DFT results

carbon on the oxygen site with added fluorine near the interface of a-SiO2 on a-InGaZnO4, 1.7 Å from interface 1 on the amorphous InGaZnO4 side / HISS (remark: one site in one model; one charge is only metastable; the passivant doesn't stay bonded at the defect; includes a wider rearrangement of the stack; an unsure charge correction; the same calculation in HSE06 missed its lab check) / thermodynamic charge-state transition energy (+5/+4) measured from the valence band top of amorphous InGaZnO4 4.98 eV / thermodynamic charge-state transition energy (+3/+2) measured from the valence band top of amorphous InGaZnO4 5.20 eV
interstitial-type O defect near the boundary of non-crystalline Al2O3 on non-crystalline InGaZnO4, amorphous InGaZnO4 layer, 4.4 Å away from interface 1, bonded to 2 oxygen when the charge is +2, and to 2 gallium and 1 zinc when it is -2 / TASK (remark: one site in one model; a metastable level in HSE06; the glass itself may hold the carrier; includes a wider rearrangement of the stack; the defect moves or rebonds away from this site; not converged with the cell's size; the same calculation in HSE06 missed its lab check) / thermodynamic charge-state transition energy (-1/-2) measured from the valence band top of amorphous InGaZnO4 0.68 eV